{"compound": "reduced-density amorphous InGaZnO4 (ρ = 4.75 g cm⁻³)", "system": "O atom (of a hydroxyl; neighbours Ga at 1.92 Å (which has 4 O), In at 2.21 Å (5 O); H at 0.992 Å; 0.99 Å from the defect) at interstitial H (charge -1; as a hydroxyl; nearest metals Ga at 2.5 Å, Zn at 2.7 Å, In at 2.8 Å, In at 3.1 Å and In at 3.1 Å)", "method": "HSE06 on r2SCAN geometries", "remark": "such values missed their lab check; a learned potential made the glass; metals trap two of the electrons, and in HSE06 such forms are almost never as stable as charge +1; includes a lasting rearrangement of the glass", "quadrupole coupling C_Q of ¹⁷O [MHz]": 6.58, "field-gradient asymmetry η": 0.61}